Computed values

Si(110), with one H on each top Si atom, etch step (*Si)(*SiH)2SiH + F2(g) → (*Si)(*SiH)2SiF + HF(g) (F2 replacing H), 1.25 nm² cell / HSE06-D3(BJ)//r²SCAN+rVV10 (remark: r2SCAN+rVV10 missed its lab check on barriers; a lower path may exist; for an etchant aimed at that atom, though a free one may go elsewhere; no saddle was found; the molecule's second half may instead land elsewhere or escape) / max(E_later − E_earlier) over all pairs of states on the reaction pathway, desorption included 0.10 eV
(100) facet of HfF₄, ligand transfer F* + CCl4 → Cl* + CFCl3, which hands Cl to a top Hf atom (originally bonded to 6 F), 1.52 nm² cell / HSE06-D3(BJ)//r²SCAN+rVV10 (remark: r2SCAN+rVV10 missed its lab check on barriers; a more strongly bound state lies off this path) / largest cumulative energy rise from any state to a later one on the reaction and desorption pathway 0.46 eV